First-principles data

The 119Sn Mössbauer spectrum of Ca7Sn2GeN2 (Cmmm) was studied in r²SCAN, where its isomer shift against CaSnO3 or SnO2 (Sn) equals 2.01 mm/s, its quadrupole splitting (Sn) equals 2.26 mm/s, its field gradient Vzz (Sn) equals -26.7 ×10²¹ V/m² and its field gradient's asymmetry (Sn) equals 0.37.
Within r²SCAN, BaRhPd2Ga4 (R-3m) is found to have a resistivity times mean free path along worst axis of 40.2 ×10⁻¹⁶ Ω m².
Within r2SCAN+rVV10, La₄IrPtSe₂ (P2/m, #10) is found to have a resistivity times mean free path along worst axis of 26.6 ×10⁻¹⁶ Ω m².
Within r²SCAN, PtCrSnO6 (P42nm) is found to have a magnetisation of 0.24 T.
Na₂Cu₂TiTe₄ (C2/m, #12) was studied in r2SCAN+rVV10, where its sizes of spin moments (with spin-orbit coupling, Ti) equals 0.33 μB.
C₁₄H₁₄Cl₂Sn (C2/c, #15) was studied in r2SCAN+rVV10, where its mean Bader charge (Sn) equals 1.69 e, its mean Bader charge (C) equals -0.08 e, its mean Bader charge (H) equals 0.06 e and its mean Bader charge (Cl) equals -0.64 e.
Within r²SCAN, Sr2Au3Sn6 (P-62m) is found to have an electrons per atom (filled shells, Au 5d) of 9.6, a band centre from the Fermi level (filled shells, Au 5d) of -5.43 eV, an electrons per atom (filled shells, Sn 5s) of 1.6, a band centre from the Fermi level (filled shells, Sn 5s) of -7.43 eV, an electrons per atom (filled shells, Sn 5p) of 2.8 and a band centre from the Fermi level (filled shells, Sn 5p) of -3.34 eV.
SrAg₂SiSe₃S (P1, #1) was studied in r2SCAN+rVV10 shifted to the HSE06 gap, where its calculated onset above band gap equals 1.36 eV, its onset of direct absorption at 10 per μm equals 3.17 eV, its direct absorption at 589 nm equals 0.28 per μm and its efficiency of an ideal solar cell 0.5 μm thick by direct absorption equals 7.3 %.
Within r²SCAN, Y₄Au₂O (P2₁/m, #11) is found to have a calculated band gap with spin-orbit coupling of 0.00 eV.
Gd₅In₃O (I4/mcm, #140) was studied in r²SCAN, where its shear modulus equals 32.8 GPa, its Young's modulus equals 83.0 GPa, its Poisson ratio equals 0.27, its density equals 7.85 g/cm³, its hydrostatic bulk modulus equals 58.8 GPa and its universal anisotropy index equals 0.64.
La₇Zn₃N₂ (Cmmm, #65) was studied in r²SCAN, where its states at the Fermi level equals 0.65 per eV per atom.
Ca₃Mg₄Zn₄ (Immm, #71) was studied in r²SCAN, where its elastic constant (C11) equals 48.3 GPa, its elastic constant (C12) equals 40.5 GPa, its elastic constant (C13) equals 27.9 GPa, its elastic constant (C22) equals 55.6 GPa, its elastic constant (C23) equals 19.2 GPa and its elastic constant (C33) equals 74.6 GPa.
Yb2GaAsO6 (C2/m) was studied in r²SCAN, where its calculated band gap with spin-orbit coupling equals 0.00 eV.
Within r²SCAN, Ti₃NbAl₂ (P3̄m1, #164) is found to have a mean interband ε2 from 800 to 2500 nm of 34.
Within r²SCAN, NaCuPO₄ (P2₁/c, #14) is found to have an elastic constant (C11) of 170 GPa, an elastic constant (C12) of 71.3 GPa, an elastic constant (C13) of 55.9 GPa, an elastic constant (C22) of 156 GPa, an elastic constant (C23) of 57.1 GPa and an elastic constant (C33) of 138 GPa.
Within r²SCAN, BaNiGa₆ (P4/mmm, #123) is found to have an electrons per atom (filled shells, Ga 4p) of 2.2 and a band centre from the Fermi level (filled shells, Ga 4p) of -3.41 eV.
Within r2SCAN+rVV10, Cu(IO3)(OH) (Pnma) is found to have an elastic constant (C44) of 22.0 GPa, an elastic constant (C55) of 20.9 GPa and an elastic constant (C66) of 39.3 GPa.
Within r2SCAN+rVV10, C₅H₉EuN₂O₈ (C222₁, #20) is found to have a density of 2.36 g/cm³.
Within r²SCAN, Ca₂YNpO₆ (R3, #146) is found to have an energy above hull of 50 meV/atom, a cohesive energy of 6.43 eV/atom, a density of 5.72 g/cm³ and a formation energy with spin-orbit coupling of -3.475 eV/atom.
CeGdCl₃ (C2/m, #12) was studied in r2SCAN+U, where its magnetic moment equals 0.0 μB per atom.
normal spinel MnGa₂O₄ was studied in r2SCAN+U, where its largest spin moment within a sphere equals 4.05 μB. As measured, it has an ordered moment of 3.6 μB (spinel, for Mn, Mn2+ on tetrahedral A sites, neutron diffraction).
Within r2SCAN+rVV10, CrTeBr (P3m1, #156) is found to have a volume of 27 Å³ per atom.
InAlF4 (C2/c) was studied in r²SCAN, where its nearest neighbours (Al–F) equals 1.77 Å and its nearest neighbours (In–F) equals 2.50 Å.
Within r²SCAN, ordered HfTa₀.₅Nb₀.₅C₂ (P2/m, #10) is found to have an elastic constant (C44) of 231 GPa, an elastic constant (C55) of 229 GPa, an elastic constant (C66) of 213 GPa, an elastic constant (C15) of -26.7 GPa, an elastic constant (C25) of 27.9 GPa and an elastic constant (C35) of 0.8 GPa.